DFT results

Q: What does TASK give for oxygen vacancy with 2 incorporated hydrogen atoms near the interface of amorphous Al2O3 on amorphous InGaZnO4 (z = 2.4 Å into amorphous InGaZnO4, with z = 0 at interface 1) (remark: one site in one model; shallow levels aren't counted; the passivant doesn't stay bonded at the defect; a nearby site is lower; a lower state of another sort isn't counted; includes a wider rearrangement of the stack)?
A: The energetically favored charge state with the Fermi level at the top of the valence band of amorphous InGaZnO4 is 4 e and the most stable charge state when EF lies at the CBM of a-InGaZnO4 is 2 e.

Q: What does HISS give for interstitial O near the interface of amorphous SiO2 on amorphous InGaZnO4 (3.0 Å into the amorphous InGaZnO4 from interface 2, bonded to 1 In + 1 O at charge +1, bonded to 3 In at charge -2) (remark: one site in one model; shallow levels aren't counted; includes a wider rearrangement of the stack; its depth differs with its charge)?
A: The energetically favored charge state with the Fermi level at the top of the valence band of amorphous InGaZnO4 is 1 e and the most stable charge state when EF lies at the CBM of a-InGaZnO4 is -2 e.